- cubic PbMn$_{7}$O$_{12}$: r2SCAN+U nearest-neighbour bond length d(Mn–O) 1.93 Å, nearest-neighbour bond length d(Pb–O) 2.70 Å
- NbAu$_{4}$Zn (P4/mmm): r²SCAN nearest-neighbour bond length d(Au–Zn) 2.71 Å, nearest-neighbour bond length d(Nb–Au) 2.86 Å
- Na$_{2}$NpGeO$_{6}$ (P4$_{2}$/m): r2SCAN+U nearest-neighbour bond length d(Ge–O) 1.76 Å, nearest-neighbour bond length d(Np–O) 1.80 Å, nearest-neighbour bond length d(Na–O) 2.13 Å
- KCe$_{2}$NbO$_{6}$ (C2/m): r2SCAN+U nearest-neighbour bond length d(Nb–O) 1.84 Å, nearest-neighbour bond length d(Ce–O) 2.35 Å, nearest-neighbour bond length d(K–O) 2.60 Å
- ordered In$_{0.75}$Ga$_{0.25}$Bi (P$\bar{4}$3m): r2SCAN+rVV10 nearest-neighbour bond length d(In–Bi) 2.94 Å, nearest-neighbour bond length d(In–Ga) 3.19 Å
- LaMgPdZn2 intermetallic (Imm2, #44): r²SCAN nearest-neighbour bond length d(Pd–Zn) 2.61 Å, nearest-neighbour Zn–Zn distance 2.67 Å, nearest-neighbour bond length d(Mg–Pd) 2.69 Å, nearest-neighbour bond length d(La–Pd) 3.14 Å
- Li2PdRhF8 (Cmmm): r²SCAN nearest-neighbour bond length d(Pd–F) 1.94 Å, nearest-neighbour bond length d(Li–F) 1.96 Å, nearest-neighbour bond length d(Rh–F) 1.96 Å
- Zr$_{3}$RuRh$_{2}$ (P4/mmm): r²SCAN nearest-neighbour bond length d(Zr–Ru) 2.83 Å, nearest-neighbour bond length d(Zr–Rh) 2.84 Å